1. gas-phase SiHFCl2 fragmenting into SiHCl2 and atomic fluorine: ωB97M-V//ωB97X-D3(BJ) (remark: not checked against measurements) energy required to break the bond at T = 0 K 6.66 eV
2. the reaction SiClI3* → SiI3* + Cl* on Si-terminated TiSi(210) (axes b < c < a): harmonic transition-state theory on RPBE//rev-vdW-DF2 (remark: an adsorbate has partly split; an earlier saddle may be higher; it probably has a faster way to split; no saddle was found on the path) log10 k_f(200 °C) in s⁻¹ 7.0, log10 k_f(300 °C) in s⁻¹ 8.1, log10 k_f(400 °C) in s⁻¹ 9.0, log10 of the site-normalized backward rate constant in s⁻¹ at unit coverages, 300 °C 3.5
3. acac(ads) + NH3(ads) → Hacac(ads) + NH2(ads) on Co(0001), Hacac: acetylacetone (enol), acac: acetylacetonate: harmonic transition-state theory on r²SCAN+rVV10//rev-vdW-DF2 (remark: the same calculation in rev-vdW-DF2 missed its lab check on barriers) log₁₀(k_1/s⁻¹), forward step, per site with θ = 1 for each adsorbed reactant, T = 200 °C 0.2, log₁₀(k_1/s⁻¹), forward step, per site with θ = 1 for each adsorbed reactant, T = 300 °C 2.3, log₁₀(k_1/s⁻¹), forward step, per site with θ = 1 for each adsorbed reactant, T = 400 °C 3.8, log10 of the site-normalized backward rate constant in s⁻¹ at unit coverages, 300 °C 9.4
4. Cl in place of one Ti atom 4.2 Å below the TiN(100) surface: rev-vdW-DF2 (remark: this method missed its lab check on pure metals; run without spin, though it may be magnetic) E_sub (Cl from HCl(g) − ½H2(g), Ti to Ti(s)) 8.76 eV
5. gas-phase dissociative electron attachment e⁻ + n-C3F7OCF=CF2 → CF2CFOCF2CF2 + CF3⁻, parent molecule: perfluoro(propyl vinyl ether): ωB97M-V//ωB97X-D3(BJ) (remark: not checked against measurements) E_th (thermochemical, 0 K) 2.17 eV
6. a-InGaZnO4 (low density, 4.75 g/cc), O atom (bonded to 2 In and 1 Ga; 3.38 Å from the defect) at an O vacancy holding one H (charge +1; as H on metal; the missing O was bonded to 1 In, 1 Ga and 1 Zn; nearest metals Zn at 1.8 Å, Ga at 2.2 Å, In at 2.2 Å, Ga at 3.2 Å and Zn at 3.7 Å): r2SCAN meta-GGA (remark: not checked against measurements; a learned potential made the glass; without the cell's charged background, about 0.2 eV higher per unit of positive charge; with the core hole its sign may differ) initial-state O 1s core-level shift (CLS) from the mean O binding energy in the defect-free film 0.09 eV, O 1s binding energy shift without final-state effects, relative to the same atom in the absence of the defect 0.25 eV
7. amorphous In-Ga oxide (In:Ga = 1:2), Ga atom (bonded to 5 O; 3.52 Å from the defect) at interstitial H (charge +1; as a hydroxyl; nearest metals Ga at 2.5 Å, Ga at 2.5 Å, Ga at 2.7 Å, Ga at 3.3 Å and Ga at 3.5 Å): LAK on r²SCAN geometries (remark: such values missed their lab check; a learned potential made the glass; the sign means little, as η is near 1) nuclear quadrupole coupling constant C_Q of ⁷¹Ga 23.0 MHz
8. gas-phase dissociation BMe2Et → BMe2 + C2H5: CCSD(T)//ωB97X-D3(BJ) (remark: not checked against measurements) energy required to break the bond at T = 0 K 4.26 eV
9. gas-phase abstraction Ir(EtCp)(cod) + H → Ir(cyclo[C(CH2CH2)CHCHCHCH])(cod) + H2, cod: 1,5-cyclooctadiene: ωB97X-D3(BJ) reaction entropy ΔS_r (298 K, 1 bar) 24.0 J/(mol K), zero-point energy correction to the reaction enthalpy -13.1 kJ/mol
10. zinc blende ZnS [F-43m, no. 216], H interstitial defect, in its lowest form at each charge: HSE06 hybrid DFT (remark: not checked against measurements) min eig(P_ij), elastic dipole tensor, q = +1, E_F − E_VBM = 0 (positive for expansion) 5.7 eV, middle of the three eigenvalues of the elastic dipole P, charge state q = +1, Fermi level pinned at the VBM, P > 0 for expansion 5.7 eV, highest principal component of the elastic dipole tensor, P_max (charge state +1, Fermi level at the valence band maximum, positive for expansion of the host) 8.7 eV
11. Pd [Fm-3m], in tension along [110], other stresses relaxed: r2SCAN meta-GGA (remark: a lower, probably false magnetic state was set aside; run without spin, though a magnetic state lies lower at the highest stress) d(Pd–Pd) (most elongated Pd–Pd bond, tensile strain ε = 0%) 2.765 angstrom, d(Pd–Pd) (most elongated Pd–Pd bond, tensile strain ε = 1%) 2.792 angstrom, d(Pd–Pd) (most elongated Pd–Pd bond, tensile strain ε = 2.5%) 2.834 angstrom, d(Pd–Pd) (most elongated Pd–Pd bond, tensile strain ε = 3.8%) 2.868 angstrom, d(Pd–Pd) (most elongated Pd–Pd bond, tensile strain ε = 4.4%) 2.886 angstrom, d(Pd–Pd) (most elongated Pd–Pd bond, tensile strain ε = 5%) 2.903 angstrom
12. gaseous InMe3(NHMe2), name: (dimethylamine)trimethylindium: r²SCAN-D4//ωB97X-D3(BJ) (remark: not checked against measurements) vertical ionization potential 7.98 eV, ionization energy (adiabatic) 7.12 eV
13. gaseous RhMe(CO)3, name: tricarbonyl(methyl)rhodium: PBE0-D3(BJ)//ωB97X-D3(BJ) (remark: not checked against measurements) vertical ionization potential 8.40 eV, ionization energy (adiabatic) 8.25 eV, vertical electron affinity 0.89 eV, EA_ad 1.10 eV, negative-ion vertical detachment energy 1.24 eV
14. dissociative electron attachment to gas-phase Ga(O2CH)2 forming O2CH⁻ and Ga(O2CH): B2GP-PLYP-D3(BJ)//ωB97X-D3(BJ) (remark: not checked against measurements) E_th (thermochemical, 0 K) -1.08 eV
15. zinc-blende GeSi [F-43m], Zr on Ge's site, ordered model, neutral, Zr relaxed off the site: HSE06 hybrid DFT (remark: from a small supercell, whose images affect the defect strongly) interatomic distance from Zr to each of its 3 nearest Si among the neighbours of Zr and of its original site 2.54 angstrom, Zr–Si stretching force constant for the 3 nearest Si atoms among the neighbors of Zr and of its initial site 10.0 eV/Å², Zr–Si distance (4th nearest Si among the neighbors of Zr and of its original site) 2.87 angstrom, k_stretch(Zr–Si) for the 4th closest Si to Zr among those adjacent to it or to its initial site 3.4 eV/Å²
16. SiHI on Si-terminated NiSi2(111): rev-vdW-DF2 (remark: some starts fell apart, so it may be short-lived) shortest Si–Ni bond length between adsorbate and surface 2.35 angstrom, shortest Si_ads–Si_surf distance 2.45 angstrom, Si–H bond length in the adsorbate 1.50 angstrom, Si–I bond length in the adsorbate 2.48 angstrom
17. Mo (110), bare, bis(acetylacetonato)dioxomolybdenum adsorbed on a full inhibitor layer of butanethiol (bound by BuSH → C4H9S* + ½ H2; 5.9 per nm²), 1.54 nm² cell: transition-state theory on rev-vdW-DF2//r²SCAN+rVV10 (remark: not checked against measurements; with estimated vibrations) log10 of the molecular desorption rate constant in s⁻¹ at 150 °C 11.7
18. single arsenic solute atom on a substitutional site 4.6 Å below the (10-10) surface of ruthenium: rev-vdW-DF2 (remark: this method missed its lab check on pure metals) substitution energy E_sub with AsH3 gas minus 3/2 H2 as the As reservoir and solid Ru as the Ru reservoir 0.09 eV
19. IrCl2 on the mixed aluminum/iridium-terminated IrAl (110) surface: optB88-vdW//rev-vdW-DF2 (remark: the same calculation in rev-vdW-DF2 missed its lab check) formation energy w.r.t. Ir(s) + HCl(g) + H2(g) -1.05 eV
20. Si(100)-(2×1), with one H on each dimer atom, Cl atom (bonded to Ta; Cl-Ta 2.32 Å; one of 4 alike) of intact adsorbed TaCl5, coverage 0.85 per nm²: HSE06 ΔSCF on r²SCAN+rVV10 geometries (remark: not checked against measurements) Cl 2p3/2 binding energy shift vs. Ta-bonded Cl in gaseous TaCl5 (Cl–Ta bond length 2.27 Å) -2.43 eV
21. an isolated pair of neutral Zr and Pb atoms, lowest electronic state found, head-on collision, by centre-of-mass energy: scalar-relativistic LDA (remark: not checked against measurements) r_min(E = 300 eV) 0.988 angstrom, r_min(E = 1000 eV) 0.739 angstrom, r_min(E = 3000 eV) 0.537 angstrom
22. (0001)-oriented crystalline SiO2 (α-quartz) with 9.7 geminal surface hydroxyls per nm², C atom (in C3H9Si; bonded to 3 H and Si; one of 3 alike) of the adsorbed product of the step O-H* + SiMe3(NMe2) → O-SiMe3* + HNMe2, coverage 0.70 per nm²: HSE06 ΔSCF on r²SCAN+rVV10 geometries (remark: not checked against measurements; the product may have lower forms) C 1s core-level shift relative to C bonded to 3 H and one Si in gas-phase SiMe3(NMe2) -0.06 eV
23. amorphous multicomponent oxide with In, Ga and Zn cations in a mole ratio of 2:1:1, metal atom (of those within 4 Å) whose 1s level changes most at an O vacancy (charge +2): LAK ΔSCF on r²SCAN geometries (remark: not checked against measurements; a learned potential made the glass; without the cell's charged background, about 0.2 eV higher per unit of positive charge; some sites include a lasting rearrangement of the glass) In 3d BE shift vs. the defect-free film's In mean (average of the 6 sites with 4 O as bonded neighbors) 0.57 eV, In 3d BE shift vs. the defect-free film's In mean (average of the 5 sites with 5 O as bonded neighbors) 0.46 eV
24. Ru(C5H5)(CO)2I(cr), molecular crystal, space group P21/c, 4 formula units per primitive cell, an ordered model of a disordered crystal: rev-vdW-DF2 mean r(Ru–I) 2.732 angstrom, mean r(Ru–C) 2.145 angstrom, shortest intermolecular oxygen–hydrogen contact distance 2.44 angstrom, shortest intermolecular iodine–hydrogen contact distance 3.05 angstrom, shortest intermolecular carbon–hydrogen contact distance 2.90 angstrom, shortest intermolecular ruthenium–oxygen contact distance 4.39 angstrom
25. bixbyite diindium trioxide, Cu incorporated on the In sublattice, on the In site with 6 O neighbours at a mean 2.18 Å, net spin 2 μB at charge 0 and 1 μB at charge -1, in a metastable form at charge -1: HSE06 + one-dimensional multiphonon theory (remark: such values missed their lab check badly, and real capture can be far faster) direct nonradiative multiphonon electron capture cross section at room temperature, initial charge state 0 1e-15 cm², direct nonradiative multiphonon electron capture cross section at T = 150 K, initial charge state 0 1.7e-15 cm², direct nonradiative multiphonon electron capture cross section at T = 450 K, initial charge state 0 7.3e-16 cm², C_n (300 K, direct multiphonon capture, defect charge q = 0 before capture) 2.6e-08 cm³/s, apparent activation energy for thermally activated electron capture, from σ_n(T) near 300 K, capture at charge 0 -0.02 eV
26. hafnium zirconate [P21, no. 4], Mg interstitial defect, an ordered alloy: DD-RSH-CAM (remark: a further charge may be stable; a lower state may be missing; this method missed its lab check) highest stable charge q 2 e, lowest value of q among the stable charge states 0.00 e
27. Ru2Al3 [I4/mmm, no. 139], Al vacancy, site of multiplicity 4 and symmetry 4mm: PBEsol + dilute-defect thermodynamics (remark: the same calculation in r2SCAN missed its lab check on diffusion in compounds; uses lower magnetic states in which it wasn't relaxed) effective formation energy at 300 °C in the stoichiometric crystal 2.23 eV, apparent defect formation energy at 300 °C, 0.2 at.% excess Al 2.97 eV, apparent defect formation energy at 300 °C, 0.2 at.% excess Ru 1.50 eV
28. amorphous HfO2 with 6.7 OH per nm², reaction WF6 → WF5* + F*, 1.19 nm² cell: HSE06-D3(BJ)//r²SCAN+rVV10 (remark: r2SCAN+rVV10 missed its lab check on barriers; a higher saddle may lie on the way; one patch of a glass that a learned potential made; other bonds change too) ΔE‡ relative to the separated reactants -1.66 eV
29. TlMo3Te3 [P63/m, no. 176], r2SCAN structure: LAK (remark: without dispersion, so weakly bound layers or chains may lie too far apart; its Fermi surface is small, so slight doping could change this greatly) ballistic conductance per unit area across the (0001) plane 0.0951 ×10¹⁵ S/m², ballistic conductance per unit area across the (10-10) plane 0.00521 ×10¹⁵ S/m², ballistic conductance per unit area across the (11-20) plane 0.00531 ×10¹⁵ S/m², ballistic conductance per unit area across the (10-11) plane 0.0834 ×10¹⁵ S/m²
30. hydroxylated hexagonal La2O3(0001), with 10.0 OH per nm², surface O atom (bonded to H and 3 La; 0.3 Å below the surface's top heavy atom; one of 10 alike): r²SCAN ΔSCF on r²SCAN+rVV10 geometries (remark: its lab check passed, but had no case like this; one of several forms of this termination; the surface is metastable, as it has a lower form; the substrate's O line converged slowly) ΔBE_initial(O 1s) vs. substrate peak 1.10 eV
31. the bcc Mo(110) / D022 Al3Hf(112) junction, listed from the bottom up, matched at 12:3 surface cells, strained by up to 0.8%, close-packed rows parallel: PBEsol + Landauer transport (remark: the same calculation in r2SCAN missed its lab check on sharp joins of pure metals; an idealized interface) AR 1.79 fΩ m², mean electron reflection probability for incidence from the lower Mo 73.9 %, mean backscattering probability for electrons from the upper Al3Hf 36.6 %, Landauer conductance per unit cross-sectional area 0.3087 ×10¹⁵ S/m²
32. amorphous multicomponent oxide with In, Ga and Zn cations in a mole ratio of 4:1:1, In atom (with a share of the trapped electrons; neighbours O at 2.06, 2.20, 2.25 and 2.38 Å; nearest metal In at 2.92 Å; 1.62 Å from the defect) at an O vacancy holding one H (charge -1; as H on metal; the missing O was bonded to 3 In and 1 Ga; nearest metals In at 1.6 Å, In at 1.7 Å, In at 2.5 Å, In at 3.3 Å and In at 3.4 Å): r2SCAN meta-GGA (remark: such values missed their lab check, which had only other elements; a learned potential made the glass; it may ionize in a larger cell; metals trap two of the electrons, and in HSE06 such forms are almost never as stable as charge +1) C_Q (e²qQ/h) of ¹¹⁵In -265 MHz, electric field gradient asymmetry parameter 0.35